DFT (r2SCAN) gives an O atom (bonded to 1 In and 2 Zn; 2.91 Å from the defect) at an O vacancy (charge 0; the missing O was bonded to 1 In, 1 Ga and 1 Zn; nearest metals In at 1.6 Å, Ga at 1.7 Å, Zn at 2.2 Å, Zn at 3.0 Å and Ga at 3.6 Å) in amorphous InGaZnO4 (remark: not checked against measurements; a learned potential made the glass; with the core hole its sign may differ) an initial-state ΔBE(O 1s) vs. the O mean in the defect-free film of -0.20 eV and an initial-state O 1s core-level binding energy shift relative to the same atom in the defect-free structure of 0.12 eV.

DFT (r2SCAN) predicts that an O atom (bonded to 1 In, 1 Ga and 1 Zn; to 1 In, 1 Ga and 2 Zn without the defect; 3.39 Å from the defect) at interstitial H (charge +1; as a hydroxyl; nearest metals Zn at 2.4 Å, In at 2.6 Å, In at 2.6 Å, Ga at 2.9 Å and Ga at 3.0 Å) in amorphous oxide with a metal composition of In:Ga:Zn = 1:2:1 (remark: not checked against measurements; a learned potential made the glass; without the cell's charged background, about 0.2 eV higher per unit of positive charge; with the core hole its sign may differ) has an initial-state ΔBE(O 1s) vs. the O mean in the defect-free film of -0.39 eV and an initial-state O 1s core-level binding energy shift relative to the same atom in the defect-free structure of -0.40 eV.